First-principles data

When an unsupported (001) film with a thickness of 0.57 nm, made of TaP (space group I4$_1$md) (asymmetric slab of 4 atomic layers, ordered N adlayer (9 atoms/nm²) on the Ta-terminated top surface) is calculated with r²SCAN (remark: not checked against measurements; for the clean film: magnetic here, unlike the bulk, perhaps spuriously), the adsorption energy per N atom (against ½ N2, negative if bound, without zero-point energy) is -1.14 eV.